Computed values

Q: What does N12 give for the neutral Pd_Fe defect (site 1 of 4) in PdFe15 in Pm-3m (32-site supercell, μ_Fe at the Fe-rich limit) (remark: doubtful: it includes the strain energy of another functional's geometry)?
A: The defect formation enthalpy ΔH_f is -0.46 eV.

Task: estimate the r²SCAN result for PbZn2CdSSe3 in Pmm2.
Answer: m_h* (harmonic average over directions) 0.688 m0

Q: What does r²SCAN+D3(BJ) give for ordered LaSe0.5S0.5Te2 in Amm2?
A: The volume is 29.2 Å3/atom.

Q: What does HSE give for the As_Pb defect in Sc3BPb in R-3m (substitution level 1/7)?
A: The calculated HOMO-LUMO gap is 0.000 eV.

Q: What does OFR2 give for a neutral N vacancy (site 2 of 4) in Sc5In3N8 in Fmm2 (32-atom cell, from the pure elements) (remark: doubtful: it includes the strain energy of another functional's geometry)?
A: The defect formation enthalpy ΔH_f is 3.35 eV.

Task: estimate the TM result for the (100) Ag2MgGeO4 surface in I-4 (slab thickness = 12.5 Å) (remark: doubtful: it includes the strain energy of another functional's geometry).
Answer: E_surf 1.03 J/m^2

Q: What does r²SCAN-L give for the (10-11) surface of Y4Ir2Pd in R-3m (12.3 Å film) (remark: doubtful: it includes the strain energy of another functional's geometry)?
A: The E_surf is 1.34 J/m^2.

Task: estimate the r²SCAN result for the (010) facet of FeNb2O6 (iron(II) niobate) in C2/m (slab thickness = 3.7 Å).
Answer: electron affinity (EA) 3.82 eV